First-principles data

the reaction acac* → CH3C(CH)O* + CH3CO* on Ir(211) (acac: acetylacetonate) was studied in r2SCAN+rVV10//rev-vdW-DF2 (remark: not checked against measurements), where its ΔE$_{rxn}$ (species adsorbed separately) equals -0.60 eV.
Within HSE06, As on Mo's site in 2H-MoTe2 in P63/mmc (remark: this method missed its lab check on levels) is found to have a ZPL (h⁺ capture at q = -1) of 0.65 eV, a Franck–Condon relaxation energy on hole trapping by the -1 charge state of 0.10 eV, an average vibrational quantum for hole capture by a center of charge -1 of 17 meV, a Huang–Rhys factor (lower bound) for hole capture in the -1 charge state of 5.8, a classical hole capture barrier from the configuration coordinate diagram (initial charge -1) of 0.80 eV and a PL peak position for radiative hole capture by the -1 charge state of 0.56 eV.
Within r2SCAN+rVV10, perovskite SrTiO3 with 1 Y for Ti and 1 Ta for Ti in 4 formula units (lowest arrangement found, stress-free, space group P1) (remark: not checked against measurements) is found to have an effective CN of Ti atoms of 5.1, a Δr$_{max}$(Ti) from the ideal site of 0.21 Å, a mean Y–X distance (X = bonded atom) of 2.201 Å, a d$_{min}$ of Y bonds of 2.185 Å, an effective CN of Y atoms of 6 and a Δr$_{max}$(Y) from the ideal site of 0.07 Å.
Within DD-RSH-CAM, Ge on Te's site in α-TeO2 in P41212 (remark: the host's gap may be too wide) is found to have a transition level (0/2-) above E$_{v}$ of 3.21 eV and a transition level (0/2-) below E$_{c}$ of 1.72 eV.
CCHCC(ads) on Mo(110) was studied in RPBE//rev-vdW-DF2 (remark: the same calculation in rev-vdW-DF2 missed its lab check), where its formation energy relative to CH$_{4}$(g) and H$_{2}$(g) equals 4.93 eV.
Within harmonic transition-state theory on rev-vdW-DF2, the reaction Si2H6* + Cl* → SiH3SiH2* + HCl* on Si-terminated ZrSi2(021) (axes c < a < b) (remark: this method missed its lab check on barriers) is found to have a log10 of the reverse rate constant in s⁻¹ at 300 °C, per site at unit coverages of 5.6.
a T-phase (P42/nmc) Hf$_{0.5}$Zr$_{0.5}$O$_{2}$ (100) film with 8 layers of metal ions and vacuum on both sides (indexed on a 3.6 × 3.6 × 5.2 Å cell, Hf and Zr in alternate planes, with 1 H2O taken up on each face per 37 Å² cell) was studied in r2SCAN on r2SCAN+rVV10 geometries (remark: not checked against measurements), where its parent-crystal ΔE vs. bulk monoclinic (P21/c) equals 113.7 meV per cation.
Within RPBE//rev-vdW-DF2, an adlayer of atomic I on Al-terminated γ-TiAl(110) (1.37 nm² cell) (remark: not checked against measurements; may be far too high, as forms that rebuild the surface were set aside) is found to have an E$_{f}$ per adsorbate at 8.8 nm⁻² (average, referenced to I2(g)) of -0.68 eV.
a cluster of 4 Sb atoms on a WSe$_{2}$ monolayer (unreacted with the surface) was studied in HSE06+D3(BJ)//r2SCAN+rVV10 (remark: the same calculation in r2SCAN+rVV10 missed its lab check), where its energy of the heaped or upright form less the flat-lying form equals -1.53 eV.
A surface Ga atom (bonded to 3 O, and to C of the adsorbate; 2.0 Å below the adsorbate-free surface's top heavy atom) beside reacted AlEt3 (split into C4H10Al (on O) and C2H5 (on Ga)) on OH-terminated amorphous InGaZnO$_{4}$ (6.9 OH nm⁻²) (coverage 0.86 per nm²) was studied in r2SCAN+rVV10 (remark: one small patch, and a learned potential made the glass; the surface is metastable, as it has a lower form; other products may be lower), where its shortest Ga-O bond distance equals 1.86 Å, its maximum Ga–O bond length equals 1.92 Å and its r(Ga_surf–C_ads) equals 1.97 Å.
Within r2SCAN+rVV10, a Cl atom (in ClIn; bonded to In, and to Ru of the surface) of reacted InCl3 (split into ClIn (on Ru) and 2 × Cl (on Al and Ru)) on clean (110)-oriented RuAl surface (coverage 1.00 per nm²) (remark: other products may be lower) is found to have an interatomic distance between bonded Cl and In atoms of 2.56 Å, an interatomic distance of the Cl-Ru bond (adsorbate to substrate) of 2.45 Å and a height along the surface normal, measured from the adsorbate-free slab's topmost heavy atom of 2.5 Å.
Interstitial Si in orthorhombic zirconium monosilicide in Cmcm was studied in r2SCAN + transition-state theory with r2SCAN vibrations (remark: this method missed its lab check on diffusion in compounds), where its lg D of the migrating defect in the [001] direction (c axis), D in cm² s⁻¹, 300 °C equals -17.8.
Within ωB97M-V//PBE0-D3(BJ), gaseous CoCl(CO)4 (remark: a ground state's spin is unsure) is found to have an E(triplet) − E(singlet) of 15.8 kJ mol⁻¹.
the gas-phase reaction TiCl3(NHiPr) → TiHCl3 + HN=CMe2 was studied in r2SCAN-D4//PBE0-D3(BJ) (remark: not checked against measurements), where its reaction enthalpy at 298 K equals 221.7 kJ mol⁻¹.
an isolated slab with 7 metal-atom layers built from bulk antipolar Pbca ZrO$_{2}$ in the (100) orientation (indexed on a 10.1 × 5.3 × 5.1 Å cell, bare) was studied in HSE06 on r2SCAN+rVV10 geometries (remark: not checked against measurements), where its surface formation energy (mean of both faces) equals 1.80 J/m^2, its energy measured from that of the bulk P21/c monoclinic structure equals 485.7 meV per cation, its parent-crystal ΔE vs. bulk monoclinic (P21/c) equals 55.1 meV per cation and its magnitude of the vacuum potential step across the slab equals 0.10 eV.
The reaction Mo(NMe2)3* + H2 → MoH(NMe2)2* + HNMe2 on amorphous SiO2 with 4.1 OH per nm², carrying the product of O-H* + Mo(NMe2)4 → O-Mo(NMe2)3* + HNMe2 (1.45 nm² cell) was studied in r2SCAN+rVV10 (remark: a structure isn't fully relaxed; one patch of a glass that a learned potential made; the slab has a lower form), where its Bader charge of the reacting Mo atom at the transition state equals 1.92 e and its Bader charge of the reacting N atom at the transition state equals -1.15 e.
the gas-phase dissociation AlMe2(OEt) → AlMe(OEt) + CH3 was studied in ωB97M-V//ωB97X-D3(BJ) (remark: not checked against measurements), where its BDE at 0 K equals 3.63 eV.
the gas-phase dissociative electron attachment e⁻ + Si(NHSiMe3) → Si + NHSiMe3⁻ was studied in CCSD(T)//ωB97X-D3(BJ) (remark: not checked against measurements), where its thermodynamic threshold (T = 0 K) equals 2.71 eV.
Br on O's site in bixbyite In2O3 in Ia-3 (in its lowest form at each charge) was studied in DD-r2SCAN (remark: not checked against measurements), where its lowest of the three principal elastic dipole components, charge +1, Fermi level pinned to the VBM (positive = lattice dilation) equals 12.9 eV, its middle eigenvalue of the elastic dipole tensor, charge state +1, E$_{F}$ at the valence band maximum (positive for lattice expansion) equals 16.3 eV and its maximum eigenvalue of the elastic dipole tensor P$_{ij}$ for q = +1 and E$_{F}$ = E$_{VBM}$ (positive = expansive) equals 26.1 eV.
The band of the rock of CH3 bonded to C (mixed with the rock of CH2 bonded to two C; rock of CH2 bonded to C and Si; the 3rd highest in wavenumber of 3 such; one mode per cell) at the reacting site after the step Si-H* + Si(nPr)Cl3 → Si-Si(nPr)Cl2* + HCl on H-terminated Si(100)-(2×1) (one H per dimer atom) (1.2 nm² cell) was studied in PBEsol (remark: the product may have lower forms), where its ω$_{harm}$ equals 765 1/cm.
Within PW6B95-D3(BJ)//ωB97X-D3(BJ), the pre-reaction complex of the gas-phase protolysis MoCl$_{5}$ + HCOOH → Mo(HCOO)Cl$_{4}$ + HCl (doublet) (remark: not checked against measurements) is found to have a ΔH_298 with respect to the isolated reactants of -66.9 kJ mol⁻¹.
Within PBEsol, a 5-atom Ti cluster on the bare (001) surface of tetragonal, β-Mo$_{2}$N-type W$_{2}$N (lowest heaped or upright form) (remark: the surface is metastable, as it has a lower form) is found to have a shortest Ti-Ti bond length in the cluster of 2.41 Å, a shortest distance to a surface N atom of 1.94 Å, a cluster net charge from Bader analysis of 2.80 e, a Hirshfeld-partitioned net spin moment on the supported cluster of 0.0 μ_B and a cluster adhesion energy referenced to the unrelaxed gas-phase cluster in its supported shape (positive means bound) of 16.35 eV.
N-doped monoclinic HfO$_{2}$ (P21/c) with N on 3.12% of anion sites and charge-compensating vacancies on 1.56% of O sites (clamped to the polar phase's (001) plane at +2% biaxial strain, in its own lowest orientation, Hf32O61N2 cell) was studied in r2SCAN+rVV10 (remark: not checked against measurements), where its shortest lattice parameter of the pseudocubic cell equals 5.120 Å, its middle pseudocubic lattice parameter equals 5.122 Å and its largest pseudocubic lattice parameter equals 5.332 Å.
Co on Si's site in zinc-blende SiGe in F-43m (an ordered alloy, net spin 2 μB at charge -1 and 3 μB at charge -2) was studied in HISS (remark: the carrier changes its orbital on the way; from an extrapolated curve; such barriers missed their lab check, and real ones can be far lower), where its classical hole capture barrier at charge -2 from the configuration coordinate diagram equals 0.85 eV.